Task: estimate the r²SCAN ΔSCF on r²SCAN+rVV10 geometries result for a surface S atom (bonded to Zn, and to W of the adsorbate; accepting 2 H bonds from S; 0.2 Å below the adsorbate-free surface's top heavy atom) beside the adsorbed product of the step S-H* + WF6 → S-WF5* + HF on zinc-blende ZnS(110), with one H2S for each top Zn, a third of them split into SH and H (coverage 0.82 per nm²) (remark: its lab check passed, but had no case like this; the surface is metastable, as it has a lower form; the product may have lower forms).
Answer: S 2p3/2 core-level shift excluding final-state screening, relative to the same line of the substrate -0.03 eV